Calculated properties

compound & system & method & remark & energy difference from the wurtzite phase, E − E$_{wurtzite}$ [meV per formula unit] \\
\hline
rock-salt Zn$_{0.67}$Mg$_{0.33}$O with 8.33% Sc substitution and 4.17% compensating cation vacancies (both per cation site) & σ = 0, single SQS configuration, Zn$_{26}$Mg$_{16}$Sc$_{4}$O$_{48}$ & DFT-LDA & the same calculation in r2SCAN+rVV10 missed its lab check & -43.0 \\